GGA-PBEsol predicts that rhombohedral InBiTe2 (space group R-3m, No. 166) has a formation energy of -0.23 eV atom⁻¹.
r²SCAN gives trigonal Sc2Pd3Al (space group P-3m1, No. 164) a formation energy of -0.95 eV atom⁻¹.
PET-OMat-S (machine-learned potential) gives tetragonal Au2InBSe4 (space group I-4, No. 82) a formation energy of -0.12 eV atom⁻¹.
HSE gives orthorhombic CaBiO2I (space group Cmcm, No. 63) a formation energy of -1.87 eV atom⁻¹.
r²SCAN predicts that monoclinic Cu2CdSiS3Se (space group Cm, No. 8) has a formation energy of -0.61 eV atom⁻¹.
r²SCAN gives cubic ZnN2O6 (space group Pa-3, No. 205) a formation energy of -0.59 eV atom⁻¹. In the lab, it shows a formation enthalpy of -483.7 kJ/mol (298 K).
r²SCAN gives tetragonal Mg2Rh5AlB2 (space group P4/mbm, No. 127) a formation energy of -0.76 eV atom⁻¹.
GGA-PBEsol gives trigonal Ru3Ir2Co (space group P-3m1, No. 164) a formation energy of 0.08 eV atom⁻¹.
rSCAN predicts that triclinic Cs2CdGeS3O (space group P1, No. 1) (remark: doubtful: it includes the strain energy of another functional's geometry) has a formation energy of -1.17 eV atom⁻¹.
SCAN predicts that orthorhombic BeZnS2 (space group Pmn21, No. 31) (remark: doubtful: it includes the strain energy of another functional's geometry) has a formation energy of -1.09 eV atom⁻¹.
BLYP predicts that hexagonal NiSn3 (space group P63/m, No. 176) (remark: doubtful: it includes the strain energy of another functional's geometry) has a formation energy of 0.20 eV atom⁻¹.
r²SCAN predicts that monoclinic Ti2VC2 (space group C2/m, No. 12) has a formation energy of -0.81 eV atom⁻¹.